When the removal of one surface atom as SrBr2(g) on tetragonal SrTiO3(001) with a SrO top layer, originally bare, after O-to-Br substitution of 2.5 O per nm² at 2 Br per replaced O (lateral cell area of 1.21 nm²) is calculated with rev-vdW-DF2//r2SCAN+rVV10 (remark: not checked against measurements; a rebuilt layer, which a real surface needn't reach; an upper bound), the ΔE_rem (minimum over sites found, any ligands supplied by the surface) is 3.39 eV. We ran PBEsol on r2SCAN geometries on Cu migration by the vacancy mechanism in Ru2Al3 [I4/mmm] (on Ru's site, paired with a vacancy of Ru) (remark: not checked against measurements) and found that its E_b(solute–vacancy), with E_b > 0 for attraction is 0.33 eV. When an In atom (bonded to 5 O; 3.63 Å from the defect) at interstitial H (charge +1; as a hydroxyl; nearest metals In at 2.6 Å, Ga at 2.6 Å, Ga at 2.7 Å, In at 2.9 Å and In at 2.9 Å) in amorphous In-Ga oxide (In:Ga = 3:1) is calculated with HSE06 on r2SCAN geometries (remark: such values missed their lab check, which had only other elements; a learned potential made the glass; the sign means little, as η is near 1), the indium-115 quadrupolar coupling C_Q is -277 MHz. When interstitial Zr at the Frank partial of interstitial type in Si [Fd-3m] (Burgers vector 1/3⟨111⟩, line along ⟨110⟩, fault plane (111), core structure: 5/7 ring, with every atom fourfold, one defect per 15.4 Å of line) is calculated with HSE06 on r2SCAN geometries (remark: the same calculation in r2SCAN missed its lab check), the E_b to the dislocation (E_b > 0 attractive), E_F at midgap, q_core = 0, q_bulk = +1 is 1.66 eV, the segregation energy to the dislocation for charge state +1, sign chosen so that positive means attraction is 1.58 eV and the segregation energy to the dislocation for charge state 0, sign chosen so that positive means attraction is 2.03 eV.